{"formula": "Cr1 Pd8", "sg": "I4/mmm, no. 139", "case": "spins alternating (110) planes", "xc": "r2SCAN meta-GGA", "electronic density of states near the Fermi level (within about 0.4 eV) [states/eV per atom]": 1.266, "highest spin magnetic moment among all atomic sites [Bohr magnetons]": 3.177}